First-principles data

r2SCAN gives a (010)-oriented MnFe3N4 surface [Pmc21, #26] a work function φ of 4.15 eV.

r2SCAN gives a (001)-oriented La2RuN3 surface [Immm, #71] a work function φ of 2.47 eV.

r2SCAN predicts that a (012)-oriented NiCuSb2 surface [Pmma, #51] (no spin) has a work function φ of 4.49 eV.

r2SCAN predicts that a (131)-oriented AlIr2O6 surface [Pbcn, #60] has a work function φ of 5.84 eV.